DFT results

Within r²SCAN, Tl<sub>6</sub>SiGeF<sub>14</sub> [Cmmm] (at 6 GPa) is found to have a longest Si–neighbour distance in the first coordination sphere of 1.688 Å and a volumetric strain of -10.84 %.